{"formula": "[Cu(H₂PO₄)(H₂O)₅]+ in water", "case": "octahedral, doublet, ligand bound by 1 phosphoryl O, protonated at phosphoryl O ×2; ligand, in any protonation state: phosphate", "xc": "B3LYP-D4/C-PCM with no outer waters", "bond length from Cu to the ligand's phosphoryl O [Å]": 1.967, "shortest Cu–Ow bond distance [Å]": 2.030, "largest Cu–Ow bond distance [Å]": 2.374}